substrate-free ZrO2 film 8 cation layers thick, cut parallel to the (110) plane of the cubic Fm-3m crystal, H2O uptake: 2 per 36 Å² per face by PBEsol on r2SCAN+rVV10 geometries (remark: not checked against measurements) -> energy of the crystal that it was cut from relative to the bulk monoclinic (P21/c) phase 143.3 meV per cation
free-standing HfO2 slab (parent phase: polar orthorhombic Pca21, orientation: (101), cation layers: 4), [001] polar axis, 1×2 in-plane supercell, 1 extra O²⁻ on the positive surface and 1 missing from the negative surface per 73 Å² by one-shot HSE06 on r2SCAN+rVV10 orbitals and geometries (remark: not checked against measurements) -> energy of the crystal that it was cut from relative to the bulk monoclinic (P21/c) phase 71.9 meV per cation
a free-standing (001) film of 6 cation layers cut from polar orthorhombic (Pca21) Hf0.5Zr0.5O2, polar axis c, Hf and Zr in alternate planes, 1×2 cell, with 1 × (OH⁻ added on the positive face and H⁺ added on the negative face) per 53 Å² cell by LDA on r2SCAN+rVV10 geometries (remark: not checked against measurements) -> energy of the crystal that it was cut from relative to the bulk monoclinic (P21/c) phase 43.9 meV per cation